DFT results

Calculations on Zr_Ru at the (111) intrinsic stacking fault in Ru (Fm-3m) with RPBE on rescaled r2SCAN geometries (VASP) (remark: not checked against measurements) yield a segregation energy (on the site nearest the fault plane, negative if bound) of 0.451 eV and a segregation energy (on the lowest site near the fault, negative if bound) of -0.080 eV.
With r2SCAN+rVV10//rev-vdW-DF2, we obtain for the dissociation of adsorbed AlHCl2 into adsorbed AlCl2 and H on the Al/Ir-terminated IrAl(110) surface (remark: this method puts whole depositions too far uphill; a bond is so stretched that an adsorbate may be little more than its pieces) a reaction energy (each species adsorbed separately) of 0.07 eV.
Calculations on scission of CHC* into C2* and H* on the (011) face of PtSi terminated by Si (axes b < a < c) with rev-vdW-DF2 (remark: not checked against measurements) yield a reaction energy (each species adsorbed separately) of 0.89 eV.
Calculations on [Ru(C3H4N2)(H2O)5]³⁺ in aqueous solution (octahedral, doublet, ligand bound by 1 ring N, protonated at ring N; ligand, in any protonation state: imidazole) with B3LYP-D4/C-PCM with 12 explicit outer waters yield a mean bond length from Ru to the ligand's ring N of 2.014 Å, a mean bond length from Ru to water of 2.073 Å, a number of hydrogen bonds donated to the outer waters of 10 and a number of hydrogen bonds accepted from the outer waters of 1.
Calculations on an O atom (bonded to 3 Ga; 3.29 Å from the defect) at an O vacancy (charge +2; the missing O was bonded to 3 Ga; nearest metals Ga at 2.0 Å, Ga at 2.2 Å, Ga at 2.4 Å, Zn at 3.1 Å and Ga at 3.1 Å) in amorphous ternary oxide containing gallium and zinc in a mole ratio of 2 to 1 with HSE06 on r2SCAN geometries (remark: such values missed their lab check; a learned potential made the glass) yield a quadrupole coupling C_Q of ¹⁷O of 6.41 MHz.
Calculations on the reaction RhH(PF3)4(g) + Al(N(CH3)2)3(g) → RhAl(s) + 4 PF3(g) + 3 CH3NCH2(g) + 2 H2(g) with ωB97M(2) with measured sublimation enthalpies and rev-vdW-DF2's formation energy of the solid (remark: the same calculation in ωB97M-V missed its lab check) yield a reaction enthalpy at 298 K of 4.20 eV.
With DFT (LDA), we obtain for Gd,Ge-codoped t-ZrO2 (P42/nmc) with 12.5% Gd and 6.25% Ge on the cation sublattice and 3.12% of O sites vacant for charge compensation (unstressed, disorder represented by a single Zr26Gd4Ge2O62 quasirandom cell) (remark: not checked against measurements) a shortest edge of the pseudocubic cell of 5.056 Å, a middle edge of the pseudocubic cell of 5.096 Å and a longest edge of the pseudocubic cell of 5.102 Å.
With ωB97M-V/SMD//B3LYP-D4, we obtain for the first transition state in the aqueous oxidation of the Si-Si bond of Si(OH)F2-SiH3 (a cluster model of silicon) by HO2⁻ (3 further explicit waters, etchant at 1 mol/L, multistep oxidation; at this point: Si-O forms and 2 H transfers) a Si-Si Wiberg bond order (bond to the leaving group) of 0.92, an intrinsic atomic orbital charge on the central Si of 1.62 e, an intrinsic atomic orbital charge on the leaving Si of 0.32 e and a Si-O Wiberg bond order (forming bond) of 0.05.
Calculations on gaseous AuCl(PH3) (name: chloro(phosphine)gold) with PBE0-D3(BJ)//ωB97X-D3(BJ) (remark: not checked against measurements; the ion may have a lower form) yield an adiabatic electron affinity of 0.36 eV and an anion vertical detachment energy of 1.48 eV.
With B3LYP-D4/C-PCM, we obtain for the second transition state in the aqueous cleavage of the Si-N bond of Si(OSiH3)2(NH2)-NHSiH3 (a cluster model of silicon oxynitride) by water (3 further explicit waters, in pure water, associative path; at this point: 2 H transfers) a Si-N distance (bond to the leaving group) of 1.906 Å and a magnitude of the imaginary frequency of 814 cm-1.
Calculations on an O atom (bonded to 1 In and 2 Ga; 2.92 Å from the defect) at an O vacancy (charge +2; the missing O was bonded to 1 In and 2 Ga; nearest metals Ga at 2.1 Å, In at 2.4 Å, Ga at 2.5 Å, Ga at 3.2 Å and Ga at 3.4 Å) in amorphous In-Ga-Zn oxide (In:Ga:Zn = 1:2:1) with DFT-r2SCAN (remark: such values missed their lab check; a learned potential made the glass) yield a quadrupole coupling C_Q of ¹⁷O of 5.13 MHz and a field-gradient asymmetry η of 0.36.
With PBEsol on r2SCAN+rVV10 geometries, we obtain for a freestanding HfO2 membrane with (-101) faces and 8 cation layers, derived from the monoclinic P21/c polymorph (adsorbate-free (2 × 1) surface unit cell) (remark: not checked against measurements) a surface energy (mean of both faces) of 1.50 J/m2, an energy relative to the bulk monoclinic (P21/c) phase of 404.7 meV per cation and a magnitude of the difference between its faces' vacuum levels of 0.00 eV.
With ωB97X-D3(BJ), we obtain for the reactant complex of the gas-phase reaction MoCl5 + Si(OCH3)(OSiH3)3 → Mo(CH3O)Cl4 + SiCl(OSiH3)3 (doublet; second reactant: a molecular model of a methoxy group; surface modeled: silica) a Si-Cl distance (bond that the reaction forms) of 3.34 Å and a Si-Cl Mayer bond order (bond that the reaction forms) of 0.06.
With HSE06 on r2SCAN geometries, we obtain for an In atom (neighbours O at 2.14, 2.16, 2.16, 2.17 and 2.27 Å; nearest metal Zn at 3.00 Å; 3.46 Å from the defect) at interstitial H (charge 0; as H on metal; nearest metals Zn at 1.8 Å, Zn at 1.8 Å, In at 2.1 Å, Zn at 2.9 Å and In at 3.5 Å) in In-Ga-Zn oxide (amorphous, 5:1:6 metal atomic ratio) (remark: a learned potential made the glass; the structure isn't a minimum in HSE06; this method's Ga and In couplings were 30 to 70% too small in two measured radicals; the isotropic part lacks core polarization; this form is never the stable one in HSE06) an isotropic ¹¹⁵In hyperfine coupling of -43.9 MHz, a principal ¹¹⁵In hyperfine value (smallest in size) of -43.6 MHz, a principal ¹¹⁵In hyperfine value (middle in size) of -43.8 MHz and a principal ¹¹⁵In hyperfine value (largest in size) of -44.3 MHz.
Calculations on the aqueous cleavage of the Si-Si bond of Si(OH)-Si under the dimer of a nine-atom cage cut from Si(100) and capped with H (a cluster model of silicon) by HF (3 further explicit waters, etchant at 1 mol/L, associative path) with ωB97M-V/SMD//B3LYP-D4 (remark: this method missed its lab check) yield a gas-phase electronic part of the Gibbs energy barrier at 25 °C of 53.7 kJ/mol, a continuum solvation part of the Gibbs energy barrier at 25 °C of -34.5 kJ/mol, a zero-point part of the Gibbs energy barrier at 25 °C of 4.2 kJ/mol, a thermal enthalpy part of the Gibbs energy barrier at 25 °C of 1.7 kJ/mol and an entropic (-TΔS) part of the Gibbs energy barrier at 25 °C of 47.7 kJ/mol.
With transition-state theory on rev-vdW-DF2//r2SCAN+rVV10, we obtain for the reaction Mo(C6H6)2 → C12H11Mo* + H* (by C-H scission) at a full inhibitor layer of (dimethylamino)trimethylsilane (bound by SiMe3(NMe2) → SiC5H14N* + ½ H2; 2.0 per nm²), less one molecule per cell, on bare W(110) (1.48 nm² cell, gas at 10 Pa) (remark: not checked against measurements; a structure isn't fully relaxed; with estimated vibrations) a log10 of the reaction probability per collision (250 °C) of 0.0.
Calculations on Ag at an interstitial site (Ag_i) in β-Si3N4 (total magnetization (μB): 1 for q = -2, 0 for q = -3) with HISS + one-dimensional multiphonon theory with HSE06 coupling (remark: one charge is never the lowest (negative U); the repulsion is overstated; such values missed their lab check badly, and real capture can be far faster) yield a direct multiphonon capture cross-section at 300 K (electron capture at charge -2) of 3.9e-21 cm².
Calculations on the reaction O-H* + HfCl4 → O-HfCl3* + HCl at a full inhibitor layer of bis(dimethylamino)dimethylsilane (bound by SiMe2(NMe2)2 + H* → SiC4H12N* + C2H7N; 3.1 per nm²) on amorphous Ta2O5 surface with an OH density of 4.7 nm⁻² (supercell area of 1.27 nm²) with rev-vdW-DF2//r2SCAN+rVV10 (remark: not checked against measurements; one patch of a glass that a learned potential made; the separated products may be too high; the slab has a lower form) yield a reaction energy (from the separated reactants to the separated products) of 1.12 eV.
Calculations on a surface O atom (bonded to Si; accepting an H bond from N, accepting 2 H bonds from O; 0.1 Å below the adsorbate-free surface's top heavy atom) beside reacted Ta(NtBu)(NMe2)3 (turned into C10H29N4Ta (with H2 from the slab, on O)) on low-cristobalite SiO2 (101) facet terminated by single silanols at 4.9/nm² (at a coverage of 0.61/nm²) with HSE06 ΔSCF on r2SCAN+rVV10 geometries (remark: its lab check passed, but had no case like this; other products may be lower) yield a core-level O 1s binding energy (from the vacuum level of the adsorbate-free surface, calibrated to one measured line) of 535.24 eV and a core-level O 1s binding-energy shift (relative to the substrate's own line) of -2.71 eV.
Calculations on C at an interstitial site (C_i) in ScSi (Cmcm) with RPBE + defect scattering theory (remark: not checked against measurements) yield a residual resistivity in the dilute limit (averaged over directions) of 36.9 μΩ cm per at.%.
Calculations on the reaction Ru(cymene)(tmm)(g) → Ru(s) + 9 C(s) + 5 CH4(g) (cymene: p-cymene, tmm: trimethylenemethane) with r2SCAN+rVV10//rev-vdW-DF2 (remark: this method missed its lab check, putting depositions too far uphill) yield an electronic reaction energy of -5.64 eV, a reaction free energy with each gas at 1 bar (200 °C) of -8.26 eV, a reaction free energy with each gas at 1 bar (300 °C) of -8.75 eV and a reaction free energy with each gas at 1 bar (400 °C) of -9.21 eV.
Calculations on the gas-phase reaction GeH3(NEt2) → GeH2(NEt2) + H with r2SCAN-D4//PBE0-D3(BJ) yield a bond dissociation enthalpy at 298 K of 312.8 kJ/mol.
With DFT-HSE06, we obtain for interstitial H near the interface of orthorhombic HfO2(100) on amorphous SiO2 (0.8 Å into the amorphous SiO2 from interface 2, bonded to 1 O at charge +1, bonded to 2 Hf at charge -1) (remark: one site in one model; the H stays a proton, with its electrons on the stack's own atoms; this method missed its lab check) an isotropic Hf-177 hyperfine coupling of the atom with the most spin (charge state 0) of 267.3 MHz.
Calculations on the gas-phase reaction TiH → Ti + H with ωB97M(2)//PBE0-D3(BJ) (remark: not checked against measurements; a ground state's spin is unsure) yield a bond dissociation enthalpy at 298 K of 214.8 kJ/mol.